Computed values

Task: estimate the scalar-relativistic CCSD(T) result for an isolated pair of neutral Ar and Hg atoms (lowest electronic state found, relative to the separate atoms) (remark: not checked against measurements).
Answer: interaction potential at an internuclear distance of 1.6 Å 17.21 eV, interaction potential at an internuclear distance of 1.8 Å 8.806 eV, interaction potential at an internuclear distance of 2 Å 4.650 eV, interaction potential at an internuclear distance of 2.2 Å 2.499 eV, interaction potential at an internuclear distance of 2.4 Å 1.346 eV and interaction potential at an internuclear distance of 2.6 Å 0.715 eV

Task: estimate the scalar-relativistic r2SCAN result for a two-atom system of uncharged Mn and Lu in free space (lowest electronic state found, relative to the separate atoms) (remark: not checked against measurements).
Answer: interaction potential at an internuclear distance of 2.2 Å -0.823 eV

Q: What does scalar-relativistic LDA give for a two-atom system of uncharged Na and Te in free space (lowest electronic state found, relative to the separate atoms) (remark: not checked against measurements)?
A: The interaction potential at an internuclear distance of 0.7 Å is 391.5 eV, the interaction potential at an internuclear distance of 0.8 Å is 246.6 eV, the interaction potential at an internuclear distance of 0.9 Å is 153.2 eV, the interaction potential at an internuclear distance of 1 Å is 95.77 eV, the interaction potential at an internuclear distance of 1.1 Å is 61.06 eV and the interaction potential at an internuclear distance of 1.2 Å is 39.86 eV.

Task: estimate the scalar-relativistic Hartree-Fock result for a two-atom system of uncharged He and Ni in free space (lowest electronic state found, relative to the separate atoms) (remark: not checked against measurements).
Answer: interaction potential at an internuclear distance of 0.6 Å 69.65 eV, interaction potential at an internuclear distance of 0.7 Å 42.49 eV, interaction potential at an internuclear distance of 0.8 Å 26.68 eV, interaction potential at an internuclear distance of 0.9 Å 17.18 eV, interaction potential at an internuclear distance of 1 Å 11.19 eV and interaction potential at an internuclear distance of 1.1 Å 7.459 eV

Task: estimate the scalar-relativistic LDA result for a two-atom system of uncharged Mg and Tc in free space (lowest electronic state found, relative to the separate atoms) (remark: not checked against measurements).
Answer: interaction potential at an internuclear distance of 1.8 Å 2.090 eV, interaction potential at an internuclear distance of 2 Å 0.126 eV, interaction potential at an internuclear distance of 2.2 Å -0.644 eV and interaction potential at an internuclear distance of 2.4 Å -0.864 eV

Q: What does scalar-relativistic CCSD(T) give for a two-atom system of uncharged Rb and Ba in free space (lowest electronic state found, relative to the separate atoms) (remark: not checked against measurements)?
A: The interaction potential at an internuclear distance of 2.8 Å is 1.809 eV, the interaction potential at an internuclear distance of 3 Å is 1.308 eV, the interaction potential at an internuclear distance of 3.25 Å is 0.916 eV, the interaction potential at an internuclear distance of 3.5 Å is 0.551 eV, the interaction potential at an internuclear distance of 3.75 Å is 0.255 eV and the interaction potential at an internuclear distance of 4 Å is 0.065 eV.

Task: estimate the scalar-relativistic MP2 result for an isolated pair of neutral Mo and Rh atoms (lowest electronic state found, relative to the separate atoms) (remark: not checked against measurements; less sure, as one determinant describes the pair poorly; far from CCSD(T), as second order isn't enough).
Answer: interaction potential at an internuclear distance of 1.8 Å -2.580 eV

Task: estimate the scalar-relativistic r2SCAN result for a two-atom system of uncharged F and Co in free space (lowest electronic state found, relative to the separate atoms) (remark: not checked against measurements).
Answer: interaction potential at an internuclear distance of 0.4 Å 951.6 eV, interaction potential at an internuclear distance of 0.45 Å 658.6 eV, interaction potential at an internuclear distance of 0.5 Å 464.0 eV and interaction potential at an internuclear distance of 0.6 Å 244.7 eV

Q: What does scalar-relativistic ωB97M-V give for a two-atom system of uncharged Mg and Sb in free space (lowest electronic state found, relative to the separate atoms) (remark: not checked against measurements)?
A: The interaction potential at an internuclear distance of 0.6 Å is 679.9 eV, the interaction potential at an internuclear distance of 0.7 Å is 424.3 eV, the interaction potential at an internuclear distance of 0.8 Å is 268.0 eV, the interaction potential at an internuclear distance of 0.9 Å is 167.2 eV, the interaction potential at an internuclear distance of 1 Å is 106.2 eV and the interaction potential at an internuclear distance of 1.1 Å is 69.38 eV.

Task: estimate the scalar-relativistic CCSD(T) result for an isolated pair of neutral He and Te atoms (lowest electronic state found, relative to the separate atoms) (remark: not checked against measurements).
Answer: interaction potential at an internuclear distance of 1.4 Å 4.102 eV, interaction potential at an internuclear distance of 1.5 Å 2.960 eV, interaction potential at an internuclear distance of 1.6 Å 2.262 eV, interaction potential at an internuclear distance of 1.8 Å 1.568 eV, interaction potential at an internuclear distance of 2 Å 1.197 eV and interaction potential at an internuclear distance of 2.2 Å 0.650 eV

Task: estimate the scalar-relativistic LDA result for a two-atom system of uncharged Na and Mn in free space (lowest electronic state found, relative to the separate atoms) (remark: not checked against measurements).
Answer: interaction potential at an internuclear distance of 0.15 Å 9525.5 eV, interaction potential at an internuclear distance of 0.2 Å 5418.8 eV, interaction potential at an internuclear distance of 0.25 Å 3395.5 eV, interaction potential at an internuclear distance of 0.3 Å 2296.8 eV, interaction potential at an internuclear distance of 0.35 Å 1589.1 eV and interaction potential at an internuclear distance of 0.4 Å 1095.1 eV

Q: What does scalar-relativistic PBE0 give for a two-atom system of uncharged Cl and Fe in free space (lowest electronic state found, relative to the separate atoms) (remark: not checked against measurements)?
A: The interaction potential at an internuclear distance of 1.8 Å is -2.534 eV.